GaAlB2N4 [R3m], +2% biaxial strain in the (0001) plane by DFT (PBEsol) -> volume 9 Å³/atom
trigonal As3I4PTe4 [P3m1], [1-100] axis strained uniaxially by +1.6% by rVV10 -> volume 33 Å³/atom
rhombohedral BaIO6RbSr [R3] by DFT (r2SCAN) -> volume 18 Å³/atom
orthorhombic AsBi3In4 [Pmm2] by DFT (PBEsol) -> volume 35 Å³/atom
Cu2SiS3 [Cmc21], +1.5% biaxial strain in the (010) plane by DFT (PBEsol) -> volume 17 Å³/atom
hexagonal RuWP2 (ruthenium tungsten phosphide) [P63/mmc] by DFT (PBEsol) -> volume 14 Å³/atom
trigonal BaBiMg2Sb [P3m1] by DFT (LDA) -> volume 31 Å³/atom
trigonal ordered Ga0.75Al0.25P0.25As0.75 [P3m1] by AM05 -> volume 22 Å³/atom
cubic TaNiSi (tantalum nickel silicide) [F-43m] by LAK -> volume 15 Å³/atom
cubic Sc-Ti-Fe compound ScTiFe4 [F-43m] by DFT (r2SCAN) (remark: doubtful) -> volume 14 Å³/atom
tetragonal BaAgO2 (barium silver oxide) [P4/mmm] by B1WC -> volume 16 Å³/atom
InAl5Sb6 [C222] by DFT (PBEsol) -> volume 30 Å³/atom
tetragonal erbium oxyfluoride (ErOF) [P4/nmm] by DFT (r2SCAN) -> volume 11 Å³/atom
tetragonal Y2TiAlC (yttrium titanium aluminum carbide) [P4/mmm] by SCAN+rVV10 -> volume 20 Å³/atom
cubic La-Y-In-Zn compound LaYInZn [F-43m] by DFT (r2SCAN) -> volume 27 Å³/atom
monoclinic ordered Sr0.2Ca0.8O [C2/m], -0.8% (001) biaxial strain by MACE-MPA-0 (machine-learned potential) -> volume 15 Å³/atom
tetragonal ordered Ba0.25Ca0.75Te [P4/mmm], P = 2 GPa by DFT (r2SCAN) -> volume 34 Å³/atom
tetragonal Ba-Zn-Al-Sn compound BaZn2AlSn [I4mm] by optPBE-vdW -> volume 25 Å³/atom
monoclinic ordered Ba2ZnSb1.5P0.5 [Cm] by AM05 -> volume 33 Å³/atom
orthorhombic SSeSi [Ima2], +2% (010) biaxial strain by r2SCAN+rVV10 (remark: doubtful: it relaxed to a cell whose proportions differ from the given one's by over 8%) -> volume 27 Å³/atom
orthorhombic La-Ni-In compound La4NiIn3 [Pmm2] by MACE-MPA-0 (machine-learned potential) -> volume 30 Å³/atom
rhombohedral Ti2WC2 (titanium tungsten carbide) [R3m] by DFT (r2SCAN) -> volume 12 Å³/atom
cubic Hf-Ta-Nb-Ir compound HfTaNbIr [F-43m] by DFT (PBEsol) -> volume 17 Å³/atom
monoclinic ordered Cs0.2K0.4Na0.4H [C2/m] by hybrid DFT (HSE06) -> volume 22 Å³/atom
rhombohedral Al2Bi3Ga3P2 [R3m] by DFT (r2SCAN) -> volume 27 Å³/atom
triclinic AuHNaPS4 [P1] by hybrid DFT (HSE06) -> volume 25 Å³/atom
tetragonal W-Pt compound WPt8 [I4/mmm] by DFT (r2SCAN) -> volume 15 Å³/atom
orthorhombic W-Cu-Pd compound W2CuPd3 [Pmm2] by r2SCAN+SOC -> volume 14 Å³/atom
Sn3Te2Se [R32] by r2SCAN+SOC -> volume 31 Å³/atom
cubic CaF6He2Ti [Fm-3m] by DFT (r2SCAN) -> volume 14 Å³/atom
tetragonal Ta-Au compound TaAu [P4/mmm] by PBEsol+SOC -> volume 17 Å³/atom
tetragonal AgGaGeSe4 [I-4], [100] axis strained uniaxially by +2.4% by DFT (PBEsol) -> volume 25 Å³/atom